Simulation summary

shorted FeCAP made of (001)-oriented Pca21 Hf₀.₅Zr₀.₅O₂ and Mo(110) electrodes, 8 cation planes thick, ordered alloy, bcc Mo strained to fit the film, abrupt single-domain model, polarization counted from cubic fluorite, planes counted from the interface that the polarization points away from
functional: r²SCAN+rVV10
remark: not checked against measurements
density of states at the Fermi level in cation plane 7: 0.0085 per eV per cation
density of states at the Fermi level in cation plane 8: 0.17 per eV per cation